First-principles data

monoclinic Rb6V11O28 in Cm | r2SCAN+U (remark: the magnetic order is undecided) | maximum local moment m_max: 1.39 μ_B | net magnetization: 0.08 T
rhombohedral FeF6 in R-3 | r2SCAN+U | maximum local moment m_max: 2.38 μ_B | net magnetization: 0.51 T | absolute spin polarisation at the Fermi level: 100 % | FM stabilisation energy against the most favourable competing order: 7 meV per magnetic atom
Cu2VO3(PO4) in Cm | r2SCAN meta-GGA | maximum local moment m_max: 0.68 μ_B | net magnetization: 0.00 T | FM stabilisation energy against the most favourable competing order: -9.2 meV per magnetic atom
monoclinic Ra3BaCo4O12 in Cm | r2SCAN+U | maximum local moment m_max: 2.83 μ_B | net magnetization: 0.09 T | FM stabilisation energy against the most favourable competing order: -24 meV per magnetic atom
orthorhombic Mn2PN3 in Cmc21 | r2SCAN meta-GGA | maximum local moment m_max: 3.78 μ_B
cubic La2AgIn in Fm-3m | r2SCAN meta-GGA (remark: the magnetic order is undecided) | maximum local moment m_max: 0.09 μ_B | net magnetization: 0.04 T | absolute spin polarisation at the Fermi level: 45 % | FM stabilisation energy against the most favourable competing order: 4 meV per magnetic atom
Ag3V2F14 in P-1 | r2SCAN+U (remark: the magnetic order is undecided) | maximum local moment m_max: 0.41 μ_B | net magnetization: 0.04 T | FM stabilisation energy against the most favourable competing order: 0.0 meV per magnetic atom
tetragonal Na4MoFe2As4 in I-42m | r2SCAN+rVV10 | maximum local moment m_max: 2.81 μ_B | net magnetization: 0.00 T | FM stabilisation energy against the most favourable competing order: -80.2 meV per magnetic atom